We ran HSE06 on F3NaNi (Pm-3m, No. 221) (on the lattice of NiHgF3) and found that its net magnetic moment is 0.40 μB per atom. In the lab, unstrained F3NaNi (phase not stated) shows a saturation moment per atom of 0.0118 μB (in a saturating field, 77 K, weak ferromagnetic moment of canted antiferromagnet).

We ran PBEsol on Pt2Se6V (P-3m1, No. 164) and found that its net magnetic moment is 0.14 μB per atom.

We ran PBE+U on RbBaVO3 (Cmce) and found that its net magnetic moment is 0.00 μB per atom.

When Fe2PtNi (Pmmm) (+1.5% biaxial strain in the (010) plane) is calculated with PBEsol, the net magnetic moment is 1.61 μB per atom.

When GeNdSi (Imma, No. 74) (-4.5% biaxial strain in the (001) plane) is calculated with r2SCAN, the net magnetic moment is 1.11 μB per atom.

When Al2CoNi (P4/mmm, No. 123) (+3% biaxial strain in the (001) plane) is calculated with PBEsol, the net magnetic moment is 0.12 μB per atom.

When a two-dimensional (2D) nanosheet of Se4VW (on the lattice of MoWSe4) is calculated with WC, the net magnetic moment is 0.07 μB per atom.

We ran PBEsol on CoMnPdPt (Pmm2, No. 25) (-0.5% uniaxial strain along [100]) and found that its net magnetic moment is 0.00 μB per atom.

When Co2NiRu3 (P-3m1, No. 164) is calculated with PBE, the net magnetic moment is 0.51 μB per atom.

We ran AM05 on BrClCoH4O2 (Cm, No. 8) (spins alternating (010) planes) and found that its net magnetic moment is 0.00 μB per atom.

We ran PBE0 on AlBi2FeO6 (R3, No. 146) and found that its net magnetic moment is 0.50 μB per atom.

We ran PBE on La4NiO8Pd (C2/m, No. 12) (remark: not the ground state) and found that its net magnetic moment is 0.09 μB per atom.

We ran WC on CsMn2P2 (I4/mmm, No. 139) (remark: doubtful: the run may have ended in a false, metastable or unconverged electronic or spin state) and found that its net magnetic moment is 0.71 μB per atom.

When O6Sr2TiV (P4/mmm, No. 123) is calculated with PBE, the net magnetic moment is 0.09 μB per atom.

When ordered MnSe0.5Te0.5 (P-6m2, No. 187) is calculated with optB88-vdW, the net magnetic moment is 0.00 μB per atom.

We ran r2SCAN on Co3Mn3Sn2 (Amm2, No. 38) (-3% biaxial strain in the (001) plane, other dimensions held) and found that its net magnetic moment is 1.95 μB per atom.